Computed values

Calculations on Si→Bi substitution at the CoSi₂/Si(111) interface (type A) (at a coverage of 1.95 × 10¹⁴ atoms cm⁻²) with HSE06 (remark: the contact is strongly strained; an idealized interface; the same calculation in r2SCAN failed its lab check) yield an energy relative to the main interface site (in place of Si, in the interior of Si) of 0.56 eV, an energy relative to the main interface site (in place of Si, in the third atomic layer of Si) of 0.24 eV, an energy relative to the main interface site (in place of Si, in the second atomic layer of Si) of 0.10 eV, an energy relative to the main interface site (in place of Si, in the first atomic layer of Si) of 0.00 eV and an energy relative to the main interface site (in place of Si, in the interior of CoSi2) of 1.42 eV.
Calculations on LaMg₂ (111) covered by Ti₃AlC₂ (0001) with r2SCAN+rVV10 yield a work of separation of 2.65 J/m², a shortest distance across of 3.04 Å and a contact potential of 0.93 eV.
Calculations on CoSi on top of 3C-SiC (001) with r2SCAN yield an interface energy of 1.71 J/m².
Calculations on the NiTe₂/ML SnO contact with r2SCAN+rVV10 yield a unrelaxed work of separation of 0.271 J/m², a spacing of 3.379 Å, a work function of the contact of 4.650 eV and a change of vacuum level on adding the sheet of -0.419 eV.
With r2SCAN, we obtain for Si(001)/TaSi₂(101̄0) heterointerface with As atoms occupying Si sites (at a coverage of 1.12 × 10¹⁴ atoms cm⁻²) (remark: the contact is strongly strained; an idealized interface; this method failed its lab check) an energy relative to the main interface site (in place of Si, in the interior of TaSi2) of 1.01 eV.
Calculations on Ti₃Al (0001) covered by NiSb₂ (010) with r2SCAN+rVV10 yield a work of separation of 2.42 J/m², a shortest distance across of 2.60 Å and a contact potential of 0.50 eV.
With r2SCAN with HSE06 band edges, we obtain for V₂AlC on top of AlN (0001) (remark: this method failed its lab check) an electron barrier of 3.23 eV and a hole barrier of 2.38 eV.
With r2SCAN+rVV10, we obtain for CaAgAs (101̄0) covered by Cu₂SnTe₃ (101) (remark: this method failed a lab check: work of separation) a work of separation of 1.25 J/m².
With r2SCAN+rVV10 with HSE06 band edges, we obtain for SnF₃ (110) contacted by NbRu (101) (remark: this method failed a lab check: a barrier's change between two metals on one substrate) an electron barrier of 1.63 eV and a hole barrier of 2.34 eV.
With a dielectric-dependent hybrid + spin-orbit coupling, we obtain for the β-Ga₁.₇₅Al₀.₂₅O₃/β-Al₁.₂₅In₀.₅Ga₀.₂₅O₃ interface, pseudomorphic on β-Al₁.₂₅In₀.₅Ga₀.₂₅O₃(001) (remark: this method failed a lab check: barrier for holes) a hole barrier from the first layer into the second of 0.177 eV.
Calculations on ZnGeP₂ (110) contacted by LuPd (110) with r2SCAN+rVV10 with HSE06 band edges (remark: this method failed a lab check: a barrier's change between two metals on one substrate) yield an electron barrier of 0.96 eV and a hole barrier of 0.91 eV.
Calculations on P-4m2 AlInAs2(100) [zincblende (110)] on P21/c As2Se3(010) with r2SCAN+rVV10 yield a work of separation of 0.50 J/m², a shortest distance across of 2.47 Å and an interface dipole of 0.23 eV.